ThMo2Ge2C (space group P4/mmm, #123) was studied in r2SCAN+rVV10, where its magnetic moment per atom equals 0.00 μB per atom.